- intermetallic Sr₃Ag₇Al₂ (R3̄m, rhombohedral): r²SCAN resistivity times mean free path along worst axis 22.5 ×10⁻¹⁶ Ω m²
- BaNi2In2 (P4/nmm): r²SCAN resistivity times mean free path along worst axis 39.5 ×10⁻¹⁶ Ω m²
- intermetallic Hf₄CoCu₃ (Pmm2, orthorhombic): r²SCAN resistivity times mean free path along worst axis 33.4 ×10⁻¹⁶ Ω m²
- intermetallic Mg₄PdIn₂ (Cmmm, orthorhombic): r²SCAN resistivity times mean free path along worst axis 20.2 ×10⁻¹⁶ Ω m²